Simulation summary

Q: What does r2SCAN on HSE06 geometries give for a Be–Mn defect pair (Be_Ga–Mn_Ga) in wurtzite GaN (charge +1, spin 1, about Cs symmetry, nucleus: Ga with 4 N at 1.93 to 2.02 Å, 3.2 Å from the atom with the most spin, mean of 2 alike)?
A: The ⁶⁹Ga quadrupole coupling constant is 22.0 MHz and the Voronoi atomic spin population ρ is 0.008 electrons.